Calculated properties

crystal	space group	case	theory	remark	result
AsF5	P63/mmc	-	rev-vdW-DF2	-	calculated E_g 4.43 eV
NbWO5	I4mm	at 6 GPa	PET-OMat-S (machine-learned potential)	-	atomic volume 18.2 Å³/atom
BaSrZr2O6	Pmm2	-	rigid-ion Morse (force field)	doubtful	atomic volume 14.6 Å³/atom
WCo2Cu	P3m1	-	r²SCAN	-	calculated E_g 0.00 eV
Mg₂VFe₃O₈	C2/m	-	PBE+U	-	formation enthalpy -2.27 eV/atom
Al4Ga3As7	R3m	-	MACE-MPA-0 (machine-learned potential)	-	single-crystal elastic constant C44 29.94 GPa; Poisson's ratio from the Hill-averaged bulk and shear moduli 0.303; empirically estimated Vickers hardness 5.211 GPa; v_L (polycrystal) 5.361 km s⁻¹; transverse elastic wave velocity in the polycrystal 2.849 km s⁻¹; Debye temperature (elastic) 331.0 K
Nb₂W₃	I4/mmm	-	GGA-PBEsol	-	atomic volume 16.3 Å³/atom
TaSe2	P63/mmc	-	r2SCAN+rVV10	without LO-TO splitting	highest phonon wavenumber at q = 0 (without LO–TO splitting) 266 cm-1